Simulation summary

Calculations on the (110) face of HfZr₂CN₂ (#139) (6.9 Å thick layer) with r2SCAN meta-GGA yield a WF of 2.5 eV. Calculations on the (110) face of Pd₂Au₂Ag₃ (#12) (11.0 Å thick layer) with EAM (force field) yield a surface energy γ of 1.4 J/m^2.